DFT results

According to ωB97M-V//ωB97X-D3(BJ), gaseous TiCp(NMe2) (name: (cyclopentadienyl)(dimethylamido)titanium) has a cation relaxation energy (E_rearranged − E_neutral geometry) of -0.30 eV.
According to ωB97M-V//ωB97X-D3(BJ), gaseous ScBr2(NH2) (name: amidodibromoscandium) has an energy change of the cation on relaxation from the neutral geometry of -0.81 eV and an energy change of the anion on relaxation from the neutral geometry of -0.24 eV.
At the ωB97M-V//ωB97X-D3(BJ) level, gaseous CH2NHMe (name: methylaminomethyl radical) shows an energy change of the cation on relaxation from the neutral geometry of -0.89 eV.
At the ωB97M-V//ωB97X-D3(BJ) level, gaseous SiS (name: silicon monosulfide) shows an energy change of the cation on relaxation from the neutral geometry of -0.26 eV and an energy change of the anion on relaxation from the neutral geometry of -0.13 eV.
According to ωB97M-V//ωB97X-D3(BJ), gaseous TiOBr (name: bromooxotitanium) has an energy change of the cation on relaxation from the neutral geometry of -0.63 eV and an energy change of the anion on relaxation from the neutral geometry of -0.12 eV.
At the ωB97M-V//ωB97X-D3(BJ) level, gaseous AsFCl2 (name: dichlorofluoroarsine) shows an energy change of the cation on relaxation from the neutral geometry of -0.39 eV.
According to ωB97M-V//ωB97X-D3(BJ), gaseous Ir(NH2)2 (name: diamidoiridium) (remark: a ground state's spin is unsure) has an energy change of the cation on relaxation from the neutral geometry of -0.31 eV.
According to ωB97M-V//ωB97X-D3(BJ), gaseous TeO2Br2 (name: dibromodioxotellurium) has an energy change of the cation on relaxation from the neutral geometry of -0.63 eV and an energy change of the anion on relaxation from the neutral geometry of -1.19 eV.
According to ωB97M-V//ωB97X-D3(BJ), gaseous B(OiPr)3 (name: triisopropoxyborane) has a cation relaxation energy (E_rearranged − E_neutral geometry) of -1.08 eV.
At the ωB97M-V//ωB97X-D3(BJ) level, gaseous MoO2Cl(OiPr) (name: chloro(isopropoxo)dioxomolybdenum) (remark: the ion is at best metastable) shows an energy change of the cation on relaxation from the neutral geometry of -0.78 eV.
At the ωB97M-V//ωB97X-D3(BJ) level, gaseous ZnMe(hfac) (name: (hexafluoroacetylacetonato)(methyl)zinc) shows an energy change of the cation on relaxation from the neutral geometry of -0.47 eV and an energy change of the anion on relaxation from the neutral geometry of -0.44 eV.
At the ωB97M-V//ωB97X-D3(BJ) level, gaseous PbH4 (name: lead tetrahydride) shows a cation relaxation energy, E(relaxed) − E(at neutral geometry), for a cation in loosely bound fragments of -2.97 eV.
According to ωB97M-V//ωB97X-D3(BJ), gaseous WPhCl5 (name: pentachloro(phenyl)tungsten) has an energy change of the cation on relaxation from the neutral geometry of -0.43 eV and an energy change of the anion on relaxation from the neutral geometry of -0.23 eV.
According to ωB97M-V//ωB97X-D3(BJ), gaseous Te(iPr)2 (name: diisopropyltellurium) has an energy change of the cation on relaxation from the neutral geometry of -0.04 eV.
At the ωB97M-V//ωB97X-D3(BJ) level, gaseous Hf(NH2) (name: amidohafnium) (remark: spin-contaminated) shows an energy change of the cation on relaxation from the neutral geometry of -0.13 eV.
According to ωB97M-V//ωB97X-D3(BJ), gaseous CuF(OH) (name: fluoro(hydroxo)copper) (remark: a ground state's spin is unsure) has an energy change of the cation on relaxation from the neutral geometry of -0.19 eV.